When MgCdGe (space group F-43m) (uniaxial strain ∥ [111]: +0.75%) is calculated with HISS, the calculated Eg^dir is 0.720 eV.

When CdSbSe2Cl (space group C2/m) is calculated with HSE06, the ρ is 5.155 g/cm3, the mean distance to the closest neighbouring atom is 2.650 Å, the unit-cell parameter a is 13.62 Å, the cell parameter along the b axis is 3.985 Å, the c is 10.16 Å and the ∠(a, c) of the conventional cell is 92.14 degrees.